Q: What does DFT-PBEsol give for CsK2Rb2F5 [C2/m] (-2% uniaxial strain along [001])?
A: The strain-induced change in total energy is 0.756 meV per atom and the axial stress under uniaxial loading (tensile positive) is -0.548 GPa.

Task: estimate the DFT-HSE06 result for V$_2$Ru$_3$Zn [P4/mmm, #123] (under uniaxial strain of -2.4% in the [001] direction).
Answer: strain-induced change in total energy 7.273 meV per atom and axial stress under uniaxial loading (tensile positive) -7.301 GPa

Task: estimate the DFT-PBEsol result for ordered Sn$_{0.5}$Ge$_{0.5}$O$_2$ [Pmmm, #47] (under uniaxial strain of +3% in the [100] direction).
Answer: strain-induced change in total energy 9.120 meV per atom and axial stress under uniaxial loading (tensile positive) 8.792 GPa

Q: What does PET-OMAD-S (machine-learned potential) give for MgNb$_2$Ni$_3$ [P4/mmm, #123] ((001) biaxial strain, ε = -1.6%)?
A: The strain-induced change in total energy is 3.780 meV per atom and the ⟨σ$_∥$⟩ (tension positive) is -2.931 GPa.

Task: estimate the DFT-r2SCAN result for Ra$_2$AuInO$_4$ [P4/mmm, #123] ((110) biaxial strain, ε = +1.5%).
Answer: strain-induced change in total energy 4.835 meV per atom and ⟨σ$_∥$⟩ (tension positive) 2.618 GPa

Q: What does r2SCAN+rVV10 give for AlBN2 [Cm] (+0.5% biaxial strain in the (010) plane)?
A: The strain-induced change in total energy is 0.582 meV per atom and the ⟨σ$_∥$⟩ (tension positive) is 2.591 GPa.

Q: What does rVV10 give for paraguanajuatite (Bi$_2$Se$_3$) (under uniaxial strain of -1.5% in the [0001] direction)?
A: The strain-induced change in total energy is 0.734 meV per atom and the axial stress under uniaxial loading (tensile positive) is -0.526 GPa.

Task: estimate the vdW-DF-C09 result for ordered Mg$_{0.5}$Zn$_{0.5}$O [P-4m2, #115] ((001) biaxial strain, ε = +2%).
Answer: strain-induced change in total energy 1.722 meV per atom and ⟨σ$_∥$⟩ (tension positive) 1.291 GPa